Task: estimate the optB88-vdW//rev-vdW-DF2 result for the (001) surface of CuAl (space group C2/m) (outer planes as cut: Al/Al/Al/Cu at depths of 0.0/0.2/0.4/1.7 Å, axes: 12.1 × 4.1 × 6.9 Å) (remark: not checked against measurements).
Answer: surface energy per unit area (at mid-range chemical potentials) 1.39 J m⁻²

Task: estimate the r2SCAN+rVV10 result for AlN(10-10), with one NH2 on each top Al and one H on each top N (remark: a thin slab's edges, which may be those of its other face).
Answer: VBM vs. vacuum -5.27 eV

Q: What does binary-encounter-Bethe (BEB) theory on Hartree-Fock orbitals with an ωB97M-V threshold give for gaseous SiMe2(OEt) (name: ethoxodimethylsilicon) (remark: not checked against measurements)?
A: The 50 eV total electron ionisation (EI) cross-section is 14.9 Å², the 70 eV total electron ionisation (EI) cross-section is 15.8 Å², the 100 eV total electron ionisation (EI) cross-section is 15.4 Å², the 200 eV total electron ionisation (EI) cross-section is 12.2 Å², the 500 eV total electron ionisation (EI) cross-section is 7.13 Å² and the 1000 eV total electron ionisation (EI) cross-section is 4.32 Å².

Q: What does r2SCAN+rVV10 give for Sr/Sn co-substituted wurtzite AlN with cation-site fractions of 4.17% Sr and 4.17% Sn (stress-free, one quasi-random Al44Sr2Sn2N48 cell, single domain) (remark: not checked against measurements)?
A: The C11 is 363 GPa, the C12 is 134 GPa, the C13 is 108 GPa, the C33 is 345 GPa and the C44 is 107 GPa.

Q: What does ωB97M-V//r2SCAN+rVV10 give for an inhibitor layer of imidazole (bound by imidazole → C3H3N2* + H*, opening a bond of the surface) on amorphous Si3N4 with 4.3 NH2 and 4.3 NH per 100 Å² of surface (1.16 nm² cell) (remark: r2SCAN+rVV10 missed its lab check on layers' densities and losses; one more molecule would fit; one patch of a glass that a learned potential made; sensitive to the site; the slab has a lower form; this layer may not form)?
A: The saturation coverage, until sites run out or further molecules gain over 0.7 eV less than the first is 1.7 molecules per nm².

Task: estimate the ωB97X-D3(BJ) result for the transition state of the gas-phase reaction SiCl3(CH2CH2CH3) + Si(OH)3(Si(OH)3) → Si(OH)3(SiCl2(CH2CH2CH3)) + SiCl(OH)3 (singlet path; second reactant: a molecular model of an oxygen vacancy, which is an Si-Si bond; surface modeled: silica) (remark: another of the model's groups binds in the highest saddle, which may lie too low).
Answer: imaginary-mode wavenumber (magnitude) 62 cm^-1, d(Si–Si) of the additional bond between the reactants 2.58 Å, Si–Si Mayer bond order (additional bond between the reactants) 0.48, d(Cl–H) of the additional bond between the reactants 2.11 Å, Mayer bond order of the additional Cl–H bond between the two reactants 0.13 and Hirshfeld partial charge summed over the first reactant's atoms -0.27 e

Q: What does DD-RSH-CAM give for Li at the Si position in 4H-silicon carbide (on the 2a site with 4 C neighbours at a mean 1.88 Å) (remark: a charge may not be stable)?
A: The most positive stable charge is 1 e and the minimum stable charge state is -3 e.

Task: estimate the harmonic transition-state theory on RPBE//rev-vdW-DF2 result for the surface reaction CH2CHCHCH2_ads → CH2CHCHCH_ads + H_ads on single-crystal Rh(111).
Answer: log10 of the rate constant of the forward reaction in s⁻¹ at 200 °C 7.2, log10 of the rate constant of the forward reaction in s⁻¹ at 300 °C 8.1, log10 of the rate constant of the forward reaction in s⁻¹ at 400 °C 8.8, log10(k_rev/s⁻¹) at 300 °C, per site at unit coverages 7.7 and log10 of the reactive sticking coefficient at 300 °C -1.6

Q: What does rev-vdW-DF2 give for HNMe2 adsorbed on Ru(0001), with a full layer of H in fcc hollows (coverage 0.99 per nm², intact) (remark: not checked against measurements)?
A: The adsorption energy, defined as E(adsorbate/surface) − E(surface) − E(free adsorbate) is -0.58 eV.

Task: estimate the ωB97M-V//ωB97X-D3(BJ) result for the gas-phase dissociative ionization e⁻ + Ti(OtBu) → Ti + OtBu⁺ (rearranged) + 2 e⁻ (remark: not checked against measurements; a ground state's spin is unsure).
Answer: minimum energy thermochemically required for the reaction at 0 K 9.81 eV

Task: estimate the RPBE result for fcc aluminum (remark: not checked against measurements).
Answer: specific Sharvin conductance, (001) plane 1.52 ×10¹⁵ S/m², specific Sharvin conductance, (110) plane 1.44 ×10¹⁵ S/m², specific Sharvin conductance, (111) plane 1.46 ×10¹⁵ S/m² and direction-averaged specific Sharvin conductance 1.47 ×10¹⁵ S/m²

Task: estimate the rev-vdW-DF2 result for the reaction NH* → H* + N* on Si-terminated CoSi2(111) (remark: this method missed its lab check).
Answer: reaction barrier measured from the adsorbed reactant 1.70 eV

Task: estimate the r2SCAN result for a free-standing 0.46 nm diameter [100] nanowire of WSi2 (space group I4/mmm) (4 atoms per repeat, as W2Si2) (remark: this method missed its lab check on elements' work functions; the relaxation wasn't fully converged; magnetic here, unlike the bulk, perhaps spuriously).
Answer: workfunction ϕ 4.23 eV

Task: estimate the CCSD(T)//ωB97X-D3(BJ) result for the gas-phase dissociative ionization e⁻ + VI2 → VI + I⁺ + 2 e⁻ (remark: not checked against measurements; includes a large, rough spin-orbit shift).
Answer: minimum energy thermochemically required for the reaction at 0 K 13.67 eV

Task: estimate the ωB97M-V/SMD//B3LYP-D4 result for In(OH)2(H2O)-OSi(OH)3 (solvent: water) (before any attack on the bond shown by the dash).
Answer: WBI(In–O_leaving) 0.50, partial charge on the central In from IAO population analysis 1.67 e, IAO charge on the leaving O -1.08 e, highest occupied orbital eigenvalue εH -10.800 eV and energy of the lowest unoccupied molecular orbital (which may be diffuse) 0.051 eV

Q: What does ωB97X-D3(BJ) give for gaseous Rh(NMe2)3 (name: tris(dimethylamido)rhodium)?
A: The zero-point energy is 6.713 eV.

Task: estimate the CCSD(T) with measured sublimation enthalpies result for Mo(CO)6(g) → Mo(s) + 6 CO(g).
Answer: heat of reaction at 298 K (ΔH) 2.57 eV

Q: What does transition-state theory on PBE0-D3(BJ) give for the gas-phase reaction Hf(iPr)4 → HfH(iPr)3 + propene (remark: not checked against measurements; the saddle lies below the separated products)?
A: The decadic logarithm of k∞ in s⁻¹ at a temperature of 200 °C is -0.7, the decadic logarithm of k∞ in s⁻¹ at a temperature of 300 °C is 1.6 and the decadic logarithm of k∞ in s⁻¹ at a temperature of 400 °C is 3.3.

Task: estimate the TASK result for an N vacancy near the interface of Si3N4 on the polar faces of Al0.25Ga0.75N (3.7 Å into the amorphous Si3N4 from interface 2, the N face, (000-1), of Al0.25Ga0.75N against Si3N4, at a site bonded to 3 Si) (remark: one site in one model; a metastable level in HSE06; includes a wider rearrangement of the stack; the defect moves or rebonds away from this site; not converged with the cell's size; the same calculation in HSE06 missed its lab check).
Answer: (+3/+2) charge transition level above the VBM of Al0.25Ga0.75N 2.08 eV

Q: What does PBE0-D3(BJ) give for gaseous TaMe4?
A: The molecular dipole is 0.00 D, the energy of the highest-lying occupied molecular orbital is -4.29 eV, the theoretical energy difference between the LUMO and the HOMO is 2.81 eV, the zero-point energy (ZPE) is 356.7 kJ mol⁻¹, the entropy at 298 K and standard pressure is 436 J/(mol K) and the harmonic wavenumber of the strongest infrared band is 559 cm^-1.

Task: estimate the PBEsol on r2SCAN geometries result for the model's 38 Ti atoms bonded to six N in the electrode in a stack of metal-insulator-metal stack (amorphous SiO2, TiN(001) electrodes, O excess of 1.7 atoms/nm²) (remark: atoms' shifts narrowly missed their lab check; one small model of the interface).
Answer: initial-state ⟨ΔEB⟩ of Ti 2p referenced to the mean line inside the electrode -0.03 eV, Ti 2p ΔBE (initial state, min) vs. the electrode-interior average -0.16 eV and upper end of the range of initial-state Ti 2p XPS shifts relative to the mean line within the electrode 0.10 eV

Q: What does ωB97M-V/SMD//B3LYP-D4 give for the aqueous cleavage of the Si-Si bond of Si(SiH3)(OH)2-SiH3 (a cluster model of silicon) by water (helped by ethylenediamine) (3 further explicit waters, etchant at 1 mol/L, associative path) (remark: this method missed its lab check; the change with temperature is unreliable)?
A: The maximum Gibbs energy rise from the reactants or any minimum to a later transition state at 80 °C is 64.1 kJ mol⁻¹ and the log10 of the per-bond transition state theory rate in s⁻¹ at 80 °C in 1 M etchant is 3.4.

Task: estimate the r2SCAN+rVV10 with HSE06 band edges result for interstitial W in zinc-blende InAs (space group F-43m) (in the growth that favours it most, with chemical potentials relative to the elements of 0 eV for W) (remark: a lower state may be missing; not checked against measurements).
Answer: E_f(q = +3, EF = E_VBM) 3.85 eV, E_f(q = +2, EF = E_VBM) 4.23 eV and ΔHf (EF = E_VBM + Eg/2) 4.49 eV

Q: What does LAK + Landauer transport give for the (43-73) boundary between twin-related grains of WC-type TaN (remark: the same calculation in r2SCAN missed its lab check on pure metals' clean boundaries; sensitive to the cell, as the crystal has few channels)?
A: The area-normalized resistance is 70.7 fΩ m², the mean electron reflection probability is 66.0 % and the Landauer conductance per unit area is 0.009342 ×10¹⁵ S/m².

Q: What does LDA on r2SCAN+rVV10 geometries give for a free-standing (001) slab of polar orthorhombic (Pca21) HfO2 with 6 cation layers (polar axis c, 1×2 cell, with 2 × (OH⁻ added on the positive face and H⁺ added on the negative face), doped with 1 N for O and 1 F for O per 52 Å² cell, dopants in the outermost cation layer at the polarization's negative face) (remark: not checked against measurements; sensitive to the arrangement of H)?
A: The doping-induced shift of the vacuum level at the positive polar face relative to that at the negative polar face is -0.91 eV.

Q: What does transition-state theory on rev-vdW-DF2//r2SCAN+rVV10 give for the reaction HfCl4 → HfCl4* (between the inhibitors) at a full inhibitor layer of diethyl disulfide (bound by Et2S2 → 2 C2H5S*; 2.7 per nm²), less one molecule per cell, on W (110), bare (1.48 nm² cell, gas at 10 Pa) (remark: not checked against measurements; from a constrained structure, not a true saddle; the inhibitors move aside, over an unknown barrier; the top may be a constrained point on the way into the layer; with estimated vibrations)?
A: The log10 of the site-normalized net reaction rate in s⁻¹ at 150 °C, with competing channels neglected is 3.5, the log10 of the site-normalized net reaction rate in s⁻¹ at 250 °C, with competing channels neglected is 2.8 and the log10 of the site-normalized net reaction rate in s⁻¹ at 350 °C, with competing channels neglected is 2.1.

Task: estimate the rev-vdW-DF2 result for a 5-layer stack of BN in Ab Bc Ca Ac Ba stacking (sites lettered from the bottom, anions in capitals) (remark: not checked against measurements).
Answer: in-plane lattice constant held at the single-layer value 2.509 Å, binding energy per interface between layers 21.24 meV/Å^2, out-of-plane potential difference (top minus bottom, in vacuum) 141.5 mV and vertical electric polarisation P_2D (upwards taken as positive) 1.253 pC/m

Q: What does transition-state theory on rev-vdW-DF2//r2SCAN+rVV10 give for the reaction [C2H3O2]* + Mo(PhEt)2 → [C2H3O2]Mo(PhEt)* + PhEt (Mo(PhEt)2 = bis(ethylbenzene)molybdenum) at a full inhibitor layer of acetic acid (bound by AcOH → C2H3O2* + ½ H2; 5.6 per nm²), less one molecule per cell, on clean (100) surface of TiN (1.78 nm² cell, gas at 10 Pa) (remark: not checked against measurements; from a constrained structure, not a true saddle; with estimated vibrations)?
A: The log10 of the surface reaction rate constant relative to the adsorbed state, k in s⁻¹, T = 250 °C is -19.3.

Task: estimate the r2SCAN+rVV10//rev-vdW-DF2 result for the reaction SiH3Cl* → SiH3* + Cl* on Si-terminated C54-TiSi2(111) precovered with 10.3 Cl per nm² (1.36 nm² cell) (remark: not checked against measurements; the surface itself rearranges; the layer rearranges into a lower form than its reference; the layer has a lower arrangement that the search missed; may include a further rebuilding of the surface).
Answer: reaction energy for separately adsorbed reactants and products 0.68 eV

Q: What does r2SCAN+rVV10 give for an isolated slab with 8 metal-atom layers built from bulk P42/nmc ZrO2 in the (112) orientation (indexed on a 3.6 × 3.6 × 5.2 Å cell, with 1 × (O replaced by 2 F) on each face per 37 Å² cell) (remark: not checked against measurements; it may have no barrier to the lower form; only metastable)?
A: The surface energy per unit area (mean of both faces, relative to the crystal and free HF and H2O at 0 K) is 0.54 J m⁻², the formation energy relative to bulk monoclinic P21/c and gas-phase HF and H2O at 0 K is 215.8 meV per cation, the energy of the exchange reaction between the bare film and HF, evolving H2O, per O replaced by 2 F (negative if exothermic) is -3.243 eV, the energy relative to the most stable structure found for this film is 33 meV per cation, the magnitude of the vacuum potential step across the slab is 0.01 eV and the shift in bulk-based ionization potential from the bare-slab value (averaged over both surfaces) is 2.54 eV.

Task: estimate the ωB97X-D3(BJ) result for gaseous InBrI (name: bromoiodoindium).
Answer: interatomic distance d(In-Br) 2.476 Å, interatomic distance d(In-I) 2.647 Å and Br–In–I interatomic angle 120 degrees

Q: What does r2SCAN+rVV10 give for a short-circuited WSi2(110)/wurtzite GaN(0001)/WSi2(110) capacitor (8 cation planes thick, tetragonal WSi2 strained to fit the film, abrupt single-domain model, planes counted from the interface that the polarization points away from) (remark: not checked against measurements; the electrode is strained by up to 6.1%; an electrode reconstructed)?
A: The layer-projected DOS at the Fermi energy, cation layer 7 is 0.017 per eV per cation and the layer-projected DOS at the Fermi energy, cation layer 8 is 0.050 per eV per cation.